compound, symmetry, method, result
NbCu2YSr2O8, P4/mmm, r2SCAN+U, largest atomic moment 0.61 μB; magnetisation 0.00 T; lead of parallel spins over the best other order -176 meV per magnetic atom
Rh8SrK7Rb16Cl48, Cm, r²SCAN, volume 33 Å³ per atom
BiAsTe3 (10-1), P21/m, r2SCAN+rVV10, surface energy 0.2 J/m²
γ-Sr2GeSe4, -, "the study of doping limits (r2SCAN, against HSE06's band edges)", n-type doping limit below the conduction-band bottom 0.81 eV